Computed values

We ran SOGGA11-X on Mg₃S₅SeZn₃ (P1) (remark: doubtful: it includes the strain energy of another functional's geometry) and found that its energy of mixing from Zn6S5Se and Mg6S5Se in the R3 structure is 6.822 meV/atom.